Compound, Case, Method, Remark, Result
gas-phase oxidative addition Pt(CH3)2(cod) + N2H4 → Pt(CH3)2(NH2)2(cod), "cod: 1,5-cyclooctadiene", PW6B95-D3(BJ)//ωB97X-D3(BJ), the same calculation in ωB97M-V missed its lab check on activation energies; spin-contaminated, activation enthalpy at 298 K relative to the separated reactants on the singlet surface 259.4 kJ mol⁻¹
clean Cu2O(111), "ordered monolayer of the phosphonic acid C4H11O3P (R-PO(OH)2 → RPO3H* + H*, R = butyl, H* on a surface anion)", BEEF-vdW on rev-vdW-DF2 geometries, "not checked against measurements; a non-stoichiometric surface may be more stable; a small difference, which magnifies errors; at one density or more, not every molecule is bonded to the surface; at one density or more, protons moved, so the layer isn't quite the equation's product; at one density or more, includes a rearrangement of the surface", energy change per molecule added on taking the packing density from 3.23 to 4.84 per nm² (negative if energy is released) -0.7 eV
GaN(0001) with its top Ga layer fully capped by OH and H2O in a 3:1 ratio, "surface O atom (bonded to H and Ga; accepting an H bond from O, donating an H bond to Cl; 0.1 Å below the adsorbate-free surface's top heavy atom) beside the adsorbed product of the step O-H* + Si2Cl6 → O-Si(SiCl3)Cl2* + HCl (SiCl3 = trichlorosilyl), adsorbed at a surface density of 0.95 × 10¹⁴ per cm²", HSE06 ΔSCF on r²SCAN+rVV10 geometries, "its lab check passed, but had no case like this; the slab has an unscreened polarization field; the surface is metastable, as it has a lower form; the slab's own field lowers the top's lines by roughly 0.2 eV against the substrate's; the product may have lower forms", "O 1s core ionization energy (relative to the vacuum level of the surface with no adsorbate, calibrated using one experimental peak) 536.23 eV"
α-cristobalite SiO2(101) with 4.9 single silanols per nm², "O atom (in C9H24N3O3Zr; bonded to 2 O) of the adsorbed product of the step O-Zr(NEtMe)3* + O3 → O-Zr(NEtMe)2(NMeCHMe-OOOH)* (earlier: Zr(NEtMe)4 binds at O-H and loses NEtMe as HNEtMe), coverage 0.61 per nm²", HSE06 ΔSCF on r²SCAN+rVV10 geometries, "not checked against measurements; the product may have lower forms; less sure, as electrons probably drifted into a level that the hole pulls down", ΔBE(O 1s) relative to the O atom bonded to 2 O atoms in O3(g) -6.84 eV